- alpha-GeTe (R3m), interstitial K: r2SCAN+rVV10 (remark: the guest may have taken a host atom's site; this charge state isn't settled) distance from the K atom to its nearest neighbour, Te (charge -1) 3.19 Å